We ran TASK on missing O atom with N added, near the boundary of amorphous SiO<sub>2</sub> on amorphous InGaZnO<sub>4</sub> (depth in a-SiO<sub>2</sub> = 1.6 Å, relative to interface 1) (remark: one site in one model; the same calculation in HSE06 missed its lab check) and found that its transition level above valence band of amorphous InGaZnO4 (0/-1) is 1.03 eV.
We ran DFT-HSE06 on an O vacancy with added NH near the a-Al<sub>2</sub>O<sub>3</sub>/a-InGaZnO<sub>4</sub> interface (depth in a-Al<sub>2</sub>O<sub>3</sub> = 0.4 Å, relative to interface 2) (remark: one site in one model; the passivant doesn't stay bonded at the defect; includes a wider rearrangement of the stack; an unsure charge correction; this method missed its lab check) and found that its transition level above valence band of amorphous InGaZnO4 (+4/+3) is 1.46 eV and its transition level above valence band of amorphous InGaZnO4 (+3/0) is 1.83 eV.